{"formula": "Ca5Mg4N6", "sg": "C2/m", "case": "La on Ca's site", "xc": "a hydrogen-like model (on r2SCAN's band mass)", "remark": "a hydrogen-like estimate", "HSE06 depth of the La donor level below the CBM [eV]": 0.01, "HSE06 depth of the defect's deepest level from the nearer band edge [eV]": 0.01}
{"formula": "Ca2CdO3", "sg": "C2/m", "case": "lanthanum substitutional on calcium", "xc": "a hydrogen-like model (on r2SCAN's band mass)", "remark": "a hydrogen-like estimate", "HSE06 depth of the La donor level below the CBM [eV]": 0.02, "HSE06 depth of the defect's deepest level from the nearer band edge [eV]": 0.02}
{"formula": "SrCaGaTaO6", "sg": "Pc", "case": "La on Ca's site", "xc": "the study of a defect in HSE06 (with r2SCAN's lattice and size correction)", "HSE06 depth of the La donor level below the CBM [eV]": 0.63, "HSE06 depth of the defect's deepest level from the nearer band edge [eV]": 0.63}
{"formula": "Ca2BCN", "sg": "Cmcm", "case": "lanthanum substitutional on calcium", "xc": "the study of a defect in HSE06 (with r2SCAN's lattice and size correction)", "HSE06 depth of the La donor level below the CBM [eV]": 0.19, "HSE06 depth of the defect's deepest level from the nearer band edge [eV]": 0.19}